{"formula": "KZrTe2", "sg": "R3m, No. 160", "xc": "DFT-PBEsol", "density of states within about 0.4 eV of the Fermi level [states/eV per atom]": 0.492}
{"formula": "Hf2Ti4BiSb", "sg": "P-1", "xc": "rMS-RPBEl", "density of states within about 0.4 eV of the Fermi level [states/eV per atom]": 0.783}
{"formula": "Ba5Pt2In", "sg": "Fmmm, No. 69", "case": "Zn replacing In, 1 in every 4 substituted", "xc": "DFT-r2SCAN", "density of states within about 0.4 eV of the Fermi level [states/eV per atom]": 0.734}
{"formula": "TaSn3Te6Se2", "sg": "Pm", "xc": "r2SCAN+rVV10", "density of states within about 0.4 eV of the Fermi level [states/eV per atom]": 0.374}
{"formula": "TiNbZn4", "sg": "F-43m, No. 216", "case": "neutral Ti-on-Nb antisite, 24-atom simulation cell", "xc": "DFT-HSE06", "density of states within about 0.4 eV of the Fermi level [states/eV per atom]": 0.761}
{"formula": "Co2AlSi2", "sg": "P-3m1", "case": "In substituting for Co, 1 in 12", "xc": "DFT-HSE06", "density of states within about 0.4 eV of the Fermi level [states/eV per atom]": 0.148}
{"formula": "Co", "sg": "Fm-3m", "case": "In substituting for Co, 1 in 27", "xc": "HSEsol", "density of states within about 0.4 eV of the Fermi level [states/eV per atom]": 0.364, "spin polarisation near the Fermi level [%]": -51.00, "net spin moment of the cell [μB]": 48.41, "largest spin moment on one atom [μB]": 2.000}
{"formula": "Pd2CuIn", "sg": "P4/mmm", "xc": "DFT (LDA)", "density of states within about 0.4 eV of the Fermi level [states/eV per atom]": 0.245}